Calculated properties

- the reaction Rh(Me-amd)(CO)2* + O* → Rh(Me-amd)(CO)* + CO2* on Rh(111) precovered with 10.2 O per nm², 1.57 nm² cell, Me-amd: N,N'-dimethylacetamidinate: harmonic transition-state theory on r2SCAN+rVV10//rev-vdW-DF2 (remark: the same calculation in rev-vdW-DF2 missed its lab check on clean surfaces' barriers; the barrier may be too high, as the path starts above the reactants' lowest state; the barrier may be too low, as DFT didn't follow the whole path; a lower path may have been missed; DFT didn't follow the whole path; the slab's lower magnetic state isn't used; may be too fast, as any rise to the separated fragments isn't counted) log10 of the forward rate constant in s⁻¹ (200 °C, per site at unit coverages) -3.8, log10 of the forward rate constant in s⁻¹ (300 °C, per site at unit coverages) -0.8, log10 of the forward rate constant in s⁻¹ (400 °C, per site at unit coverages) 1.2
- AlN(0001) with 3/4 ML of F (1 ML = one per top-layer Al atom), C atom (bonded to 3 H and N; C-N 1.49 Å; one of 2 alike) of intact adsorbed Hf(NMe2)4, at a coverage of 1.00/nm²: r2SCAN ΔSCF on r2SCAN+rVV10 geometries (remark: not checked against measurements; the slab has an unscreened polarization field; partly dissociated, with a bond stretched by over 18%; a bond of the surface opens) core-level C 1s binding-energy shift (relative to C bonded to 3 H and N in gaseous Hf(NMe2)4, a mean over 8 such atoms) 0.50 eV, initial-state part of the C 1s shift (relative to C bonded to 3 H and N in gaseous Hf(NMe2)4, a mean over 8 such atoms) 1.83 eV, final-state (screening) part of the C 1s shift (relative to C bonded to 3 H and N in gaseous Hf(NMe2)4, a mean over 8 such atoms) -1.33 eV
- one Sn adatom on Cl/Si(100)-(2×1) with Cl–Si–Si–Cl dimers: transition-state theory on rev-vdW-DF2 with r2SCAN+rVV10's prefactor (remark: the same calculation in r2SCAN+rVV10 missed its lab check on barriers; the adatom is metastable, as it's lower once it enters or rearranges the surface) rate per path of hopping in the second easiest direction (25 °C) 0.0095 s⁻¹, rate per path of hopping in the second easiest direction (100 °C) 6.9 s⁻¹, rate per path of hopping in the second easiest direction (250 °C) 13000 s⁻¹, rate per path of hopping in the second easiest direction (400 °C) 800000 s⁻¹
- reaction Co(tmeda)(C2H4)Cl* → Co(tmeda)Cl* + C2H4* on Co(0001), tmeda: tetramethylethylenediamine: rev-vdW-DF2 (remark: this method missed its lab check; a bond is so stretched that an adsorbate may be little more than its pieces; only an estimate, as no saddle converged) activation barrier from the adsorbed reactant 0.09 eV
- fluorinated α-Al2O3 (0001) surface with an F coverage of 10.2 nm⁻², ligand transfer F* + GeCl4 → Cl* + GeFCl3, which hands Cl to a top Al atom (originally bonded to 2 O and 2 F), surface area of 1.37 nm² per cell: HSE06-D3(BJ)//r2SCAN+rVV10 (remark: not checked against measurements; the starting site has a lower form) adsorption energy before reaction (negative if bound) -0.48 eV, reaction energy (from the separated reactants to the separated products) 0.26 eV, reaction energy (from the separated reactants to the adsorbed products, before desorption) -0.42 eV, desorption energy of the gaseous product 0.67 eV
- substitutional Rh at the Ir site 0.6 Å below the Si-terminated IrSi(011) surface, lattice parameters b < a < c: rev-vdW-DF2 height of Rh above the clean surface's top atoms -0.57 Å, displacement of Rh from the lattice site 0.03 Å, distance from Rh to the nearest Si 2.37 Å, distance from Rh to the nearest Ir 2.80 Å, Bader charge of Rh -0.81 e, largest displacement of a host atom 0.06 Å
- Ru(CO)4* dissociation to Ru(CO)3* + CO* on CO-precovered Ru(0001) (7.9 CO nm⁻²), in-plane cell area 1.02 nm²: rev-vdW-DF2 (remark: this method missed its lab check on clean surfaces' barriers; only an estimate, as no saddle converged; the clean surface's value is doubtful) energy of the transition state less that on the clean surface, both relative to the gas 0.70 eV
- free-standing ZrO2 slab (parent phase: polar orthorhombic Pca21, orientation: (010), cation layers: 6), polar c axis, 2×1 surface cell (54 Å²), unpassivated, 1 Sr_Zr + 1 V_O per cell, Sr in the surface cation layer: LDA on r2SCAN+rVV10 geometries (remark: not checked against measurements) solution energy (taking up rock-salt SrO and giving off monoclinic ZrO2) -1.109 eV per Sr, change on doping in the vacuum-level step (face near the dopants minus far face) -1.31 eV
- amorphous In-Zn-O with In:Zn = 1:5, H atom (neighbours Zn at 1.61 Å (which has 3 O), Zn at 1.73 Å (3 O); nearest O at 2.54 and 2.71 Å) at an O vacancy holding one H (charge +1; as H on metal; the missing O was bonded to 1 In and 3 Zn; nearest metals Zn at 2.1 Å, Zn at 2.2 Å, Zn at 2.4 Å, In at 2.4 Å and Zn at 3.1 Å): r2SCAN (remark: such values missed their lab check, which had only other elements; a learned potential made the glass) quadrupole coupling C_Q of ²H 0.061 MHz, field-gradient asymmetry η 0.54
- amorphous Ga-Zn-O with Ga:Zn = 1:2, O atom (bonded to 2 Ga and 1 Zn at 1.84 to 1.97 Å), quenched sample no. 6, free of defects: LAK on r2SCAN geometries (remark: such values missed their lab check; a learned potential made the glass) quadrupole coupling C_Q of ¹⁷O 5.39 MHz
- a-InGaZnO (In:Ga:Zn = 2:3:1), O atom (bonded to 1 In and 2 Ga; 2.80 Å from the defect) at an O vacancy holding one H (charge +1; as H on metal; the missing O was bonded to 1 In and 2 Ga; nearest metals Ga at 1.8 Å, In at 2.2 Å, Ga at 2.5 Å, Ga at 3.4 Å and Ga at 3.8 Å): HSE06 on r2SCAN geometries (remark: such values missed their lab check; a learned potential made the glass) quadrupole coupling C_Q of ¹⁷O 4.67 MHz
- uncovered (111) face of In2O3 in its bixbyite form, surface In atom (bonded to 5 O, and to Cl of the adsorbate; 0.8 Å below the adsorbate-free surface's top heavy atom) beside reacted ZrCl4 (split into Cl3Zr (on In and O) and Cl (on In)), at a coverage of 0.56/nm²: PBEsol ΔSCF on r2SCAN+rVV10 geometries (remark: its lab check passed, but had no case like this; other products may be lower) core-level In 3d5/2 binding-energy shift (relative to the substrate's own line) -0.06 eV